Compound & Space group & System & Method & Mass density [g/cm³] & Average nearest-neighbour interatomic distance [Å] & a-axis length [Å] & Length of lattice vector c [Å] & Average distance from Zn to its 4 nearest neighbors [Å] & Average distance from Cd to its 4 nearest neighbors [Å] \\
\hline
Cd1 Se2 Zn1 & R3m & periodic 1/1 multilayer & PBEsol & 5.523 & 2.491 & 4.135 & 20.46 & 2.481 & 2.605 \\